Within r2SCAN+rVV10, KCaInCl4 (I4mm) is found to have a DOS effective mass md* of the conduction band of 3.5 m_e, an effective density of states at the conduction band edge at room temperature of 1.7e+20 per cm³, a splitting between the lowest and second-lowest conduction bands of 0.82 eV, a mh of 2.0 m_e, a hole density-of-states effective mass of 5.2 m_e and a valence band effective density of states Nv at room temperature of 3e+20 per cm³.
F8Ni2SrZn (Cmmm, orthorhombic) was studied in r2SCAN+U, where its DOS effective mass md* of the conduction band equals 19 m_e, its effective density of states at the conduction band edge at room temperature equals 2.1e+21 per cm³, its spacing of the two lowest conduction bands in the spin channel of the CBM equals 0.01 eV, its mh equals 10 m_e, its hole density-of-states effective mass equals 16 m_e and its valence band effective density of states Nv at room temperature equals 1.7e+21 per cm³.
Br6LiRbZr (P-31c, trigonal) was studied in r2SCAN+rVV10, where its DOS effective mass md* of the conduction band equals 7.3 m_e, its effective density of states at the conduction band edge at room temperature equals 4.9e+20 per cm³, its splitting between the lowest and second-lowest conduction bands equals 0.00 eV, its mh equals 8.5 m_e, its hole density-of-states effective mass equals 18 m_e and its valence band effective density of states Nv at room temperature equals 1.9e+21 per cm³.
Ba3AgNbS6 (R-3c) was studied in r2SCAN+rVV10, where its DOS effective mass md* of the conduction band equals 1.5 m_e, its effective density of states at the conduction band edge at room temperature equals 4.6e+19 per cm³, its splitting between the lowest and second-lowest conduction bands equals 0.00 eV, its mh equals 1.9 m_e, its hole density-of-states effective mass equals 5.7 m_e and its valence band effective density of states Nv at room temperature equals 3.4e+20 per cm³.